{"formula": "Ti5Si3 (pentatitanium trisilicide)", "sg": "P6_3/mcm", "case": "substitutional K impurity at the Ti site, most favorable crystallographically distinct site", "xc": "r²SCAN", "remark": "not checked against measurements", "solution energy (against bulk K and bulk Ti) [eV]": 5.35}
{"formula": "interstitial-type O defect near the boundary of non-crystalline Al2O3 on non-crystalline In3GaZn2O8", "case": "d = 2.9 Å from interface 2 (a-Al2O3 side), Al_2In_1 neighbour shell at q = +2, Al_2Zn_1 at q = -2", "xc": "HSE06", "remark": "one site in one model; the defect moves or rebonds away from this site", "net spin moment (charge state +1) [μB]": 1, "length of the O atom's shortest bond, to Al (charge state +1) [Å]": 1.730, "intrinsic atomic orbital (IAO) charge of the O atom (charge state +1) [e]": -0.88, "largest Hirshfeld spin of one atom, on O (charge state +1) [μB]": 0.53}
{"formula": "cubic scandium(III) oxide", "case": "substitutional K impurity at the Sc site, at the 8a Wyckoff position with 6 O nearest neighbours, average distance 2.12 Å", "xc": "DD-RSH-CAM", "distance from the K atom to its nearest neighbour, O (charge -1) [Å]": 2.45, "displacement of the K atom from the lattice site (charge -1) [Å]": 0.03, "distance from the K atom to its nearest neighbour, O (charge -2) [Å]": 2.46, "displacement of the K atom from the lattice site (charge -2) [Å]": 0.00}
{"formula": "reaction AlH(CH3)2* → Al(CH3)2* + H* on Al-terminated θ-CuAl2(001) precovered with 2.2 dmap per nm²", "case": "1.83 nm² cell, dmap: 1-dimethylamino-2-propoxide", "xc": "r²SCAN+rVV10//rev-vdW-DF2", "remark": "the same calculation in rev-vdW-DF2 missed its lab check on clean surfaces' barriers; the surface itself rearranges; it binds differently on the clean surface; the clean surface's cell may differ in width", "energy of the transition state less that on the clean surface, both relative to the gas [eV]": 0.18}
{"formula": "SiH(GeH3)2-GeH3 + NH4⁺/F⁻ (aqueous Si–Ge cleavage, SiGe cluster model)", "case": "extra explicit H2O: 3, etchant: 1 mol/L, preassociated, mechanism: associative", "xc": "PBE0-D3(BJ)/SMD//B3LYP-D4", "remark": "this method missed its lab check; no saddle was found, so a constrained structure stands in for it", "Gibbs energy of the second transition state relative to the separated reactants (Si-Ge breaks, 25 °C) [kJ/mol]": 99.1}
{"formula": "a bilayer of GaSe-type Ga2SSe (Se-Ga-Ga-S from the bottom) on GaSe midway between AbbA BaaB and AbbA CbbC stacking", "case": "sites lettered from the bottom, anions in capitals, strained to a common lattice", "xc": "HSE06-D3(BJ) on r²SCAN+rVV10 geometries", "remark": "not checked against measurements", "electrostatic potential step (vacuum above minus below) [mV]": -215.5}
{"formula": "Si-site P substitution at the coincidence interface joining tetragonal MoSi2(110) to O-terminated α-quartz-type SiO2(0001)", "case": "A = 1.59 nm² per solute, coincidence lattice of 9:7 surface meshes, azimuthal rotation 19°, SiO2 strained by 4.4% and 4%", "xc": "PBEsol", "remark": "not checked against measurements; an idealized interface, with no sites tried inside the SiO2; the partner has distorted", "segregation energy from a substitutional site in bulk MoSi2 (negative if bound) (most stable site) [eV]": -0.54}
{"formula": "ZnS", "sg": "F-43m", "case": "Mg on Zn's site at the Zn core of the 30° Shockley partial, Burgers vector 1/6⟨112⟩, line along ⟨110⟩, glide plane (111), core structure: glide set, unreconstructed, one defect per 15.2 Å of line", "xc": "HSE06 on r²SCAN geometries", "remark": "the same calculation in r2SCAN missed its lab check in Si", "binding energy to the dislocation (positive if they attract, Fermi level 1.05 eV above the valence band) [eV]": 0.08, "binding energy to the dislocation (positive if they attract, Fermi level 2.42 eV above the valence band) [eV]": 0.12}
{"formula": "alpha-aluminium oxide", "case": "pair made of a substitutional Si impurity at the Al site and a substitutional Ca impurity at the Al site, charge state -2, C1 symmetry", "xc": "RPBE at r²SCAN's lattice", "mean distance from Si to 2 O neighbours (for the defect's Si) [Å]": 1.696}
{"formula": "monoclinic hafnium dioxide", "case": "pair made of a substitutional W impurity at the Hf site and a substitutional Mg impurity at the Hf site, lowest-energy configuration for each charge state", "xc": "r²SCAN", "remark": "the supercell may bias an open shell's anisotropy; not checked against measurements", "lowest principal value of the elastic dipole (positive if it expands the crystal) (charge -2, Fermi level at the valence band top) [eV]": -7.2, "middle principal value of the elastic dipole (positive if it expands the crystal) (charge -2, Fermi level at the valence band top) [eV]": -2.7, "highest principal value of the elastic dipole (positive if it expands the crystal) (charge -2, Fermi level at the valence band top) [eV]": 4.5}
{"formula": "Hf on Si's site near the interface of SiO2 on Si(001) (model 3)", "case": "within a-SiO2, 1.7 Å beyond interface 2, first shell of 4 O", "xc": "HSE06", "remark": "one site in one model", "net spin moment (charge state 0) [μB]": 0.00, "length of the Hf atom's shortest bond, to O (charge state 0) [Å]": 1.896, "intrinsic atomic orbital (IAO) charge of the Hf atom (charge state 0) [e]": 1.65}
{"formula": "S-decorated regular Si-Si bond near the Si4O5N2/Si(001) interface", "case": "distance from interface 2 into the amorphous Si4O5N2: 0.1 Å", "xc": "HSE06", "remark": "one site in one model; one charge is only metastable; the passivant doesn't stay bonded at the defect; includes a wider rearrangement of the stack; this method missed its lab check", "transition level above valence band of Si (0/-1) [eV]": 2.13, "transition level above valence band of Si (0/-2) [eV]": 1.57}